intermetallic Rh4CuAl3 (R-3m), V_Cu× center, 32-site supercell, all Δμ = 0 relative to the elemental phases; r2SCAN meta-GGA; E_form: 1.36 eV
dhcp aluminium, V_Al× center (site 1 of 2), 36-site supercell, all Δμ = 0 relative to the elemental phases; CHGNet 0.3.0 (machine-learned potential); E_form: 0.17 eV
KNaIn2I4 (P2/m), neutral In-on-Na antisite, 32-atom cell, from the pure elements; rMS-RPBEl (remark: doubtful: it includes the strain energy of another functional's geometry); E_form: 1.85 eV
intermetallic Y2Pd2Ga3 (C2/m), Pd_Y× center, 28-site supercell, all Δμ = 0 relative to the elemental phases; r2SCAN meta-GGA; E_form: 1.47 eV
intermetallic MoMn2Al (Fm-3m), V_Mo× center, 32-site supercell, all Δμ = 0 relative to the elemental phases; r2SCAN meta-GGA (remark: doubtful); E_form: 1.46 eV
Ir3Ni (P4/mmm), neutral Ir vacancy (next to 12 Ir), 32-atom cell, Ir-rich; DFT (PBEsol); E_form: 2.11 eV
intermetallic CaAg2Zn2 (I4/mmm), V_Zn× center, 25-site supercell, all Δμ = 0 relative to the elemental phases; DFT (PBEsol); E_form: 0.88 eV
intermetallic PtAu3 (Pmmm), V_Au× center (next to 10 Au and 2 Pt), 32-site supercell, μ_Pt at the Pt-rich limit; AM05 (remark: doubtful: it includes the strain energy of another functional's geometry); E_form: 1.64 eV
Sc5Sb4Bi (Immm), neutral Sc vacancy (site 1 of 3), 30-atom cell, from the pure elements; DFT-LDA (remark: doubtful: it includes the strain energy of another functional's geometry); E_form: 3.90 eV
intermetallic CaAg3Ga2 (P6/mmm), V_Ga× center, 36-site supercell, all Δμ = 0 relative to the elemental phases; r2SCAN meta-GGA; E_form: 0.71 eV
Cu9Zn2Ge (P4/mmm), neutral B interstitial, 48-atom cell, from the pure elements; MACE-MPA-0 (machine-learned potential); E_form: 2.20 eV
intermetallic Ca3Mg2Ga4 (C2/m), V_Ga× center (3-fold site), 27-site supercell, all Δμ = 0 relative to the elemental phases; HSE06 hybrid DFT (remark: doubtful: it includes the strain energy of another functional's geometry); E_form: 1.20 eV
AgCu2SnSe4 (silver copper tin selenide) (I-42m), Sn_Se× center, 32-site supercell, all Δμ = 0 relative to the elemental phases; HSE06 hybrid DFT (remark: doubtful: it includes the strain energy of another functional's geometry); E_form: 0.62 eV
Al3Ga3P4As2 (Cm), V_Al× center (next to 4 P), 36-site supercell, all Δμ = 0 relative to the elemental phases; TM (remark: doubtful: it includes the strain energy of another functional's geometry); E_form: 4.66 eV
ZnSiO3 (zinc metasilicate) (Pnma), V_Si× center, 40-site supercell, all Δμ = 0 relative to the elemental phases; r2SCAN meta-GGA (remark: doubtful: the cells may differ in a second way, such as a distortion that only some of them made, so their differences needn't come from the stated change); E_form: 12.80 eV
MgCd2Te3 (P21), neutral Cd vacancy (site 1 of 2), 24-atom cell, from the pure elements; r2SCAN meta-GGA; E_form: 3.18 eV
Hf3SnN2 (P63/mmc), neutral Sn-on-Hf antisite (6-fold site), 36-atom cell, from the pure elements; mBEEF (remark: doubtful: it includes the strain energy of another functional's geometry); E_form: 6.84 eV
Ta3Mo2Cr3N4 (tantalum molybdenum chromium nitride) (P4mm), V_Mo× center (site 1 of 2), 48-site supercell, all Δμ = 0 relative to the elemental phases; r2SCAN meta-GGA (remark: doubtful); E_form: 3.55 eV
Ag4BiSb (F-43m), neutral N interstitial, 24-atom cell, from the pure elements; PET-OMAD-S (machine-learned potential); E_form: 2.30 eV
Sc4GeC2Bi (P-6m2), V_C× center, 32-site supercell, all Δμ = 0 relative to the elemental phases; DFT (PBEsol); E_form: 1.71 eV
intermetallic MgRu4FeGa2 (P4/mmm), Mg_Ga× center (8-fold site), 32-site supercell, all Δμ = 0 relative to the elemental phases; r2SCAN meta-GGA (remark: not the ground state; doubtful: it includes the strain energy of another functional's geometry); E_form: 1.44 eV
Sc2SbBi (R-3m), V_Sc× center, 28-site supercell, all Δμ = 0 relative to the elemental phases; rev-vdW-DF2 (remark: doubtful: it includes the strain energy of another functional's geometry); E_form: 3.26 eV
Hf4SSeTe6 (Pm), neutral O interstitial, 24-atom cell, from the pure elements; rVV10; E_form: -4.17 eV
SiP2O7 (P21/c), neutral O vacancy (site 3 of 4), 40-atom cell, from the pure elements; r2SCAN+D3(BJ)-ATM; E_form: 4.83 eV
LiYPo2 (R-3m), neutral Li vacancy, 28-atom cell, from the pure elements; AM05 (remark: doubtful); E_form: 1.56 eV
skutterudite Pt4ThGe12, V_Ge× center, 34-site supercell, all Δμ = 0 relative to the elemental phases; r2SCAN+SOC (remark: doubtful: it includes the strain energy of another functional's geometry); E_form: 1.75 eV
Bi5SbS4Te5 (P1), Bi_Te× center (next to 2 Bi and 1 Sb), 30-site supercell, all Δμ = 0 relative to the elemental phases; TM (remark: doubtful: it includes the strain energy of another functional's geometry); E_form: 0.57 eV
Sr3NiAl3Ge2 (strontium nickel aluminum germanide) (P31m), V_Al× center, 27-site supercell, all Δμ = 0 relative to the elemental phases; AM05 (remark: doubtful: it includes the strain energy of another functional's geometry); E_form: 1.30 eV
Mg3Cu8Zn (Cm), neutral Cu vacancy (site 5 of 6), 36-atom cell, from the pure elements; r2SCAN+D3(BJ) (remark: doubtful: it includes the strain energy of another functional's geometry); E_form: 1.26 eV
Hf2ZrTaS8 (P2/m), neutral S vacancy (site 3 of 4), 24-atom cell, from the pure elements; rev-vdW-DF2 (remark: doubtful: it includes the strain energy of another functional's geometry); E_form: 4.38 eV
H3OBr, V_O× center in a sheet, 35-site supercell, all Δμ = 0 relative to the elemental phases; MACE-MPA-0+D3(BJ) (machine-learned potential); E_form: 4.76 eV
BaSrPd2Zn2 (P-3m1), neutral Pd vacancy, 24-atom cell, from the pure elements; PET-OMat-S (machine-learned potential); E_form: 1.30 eV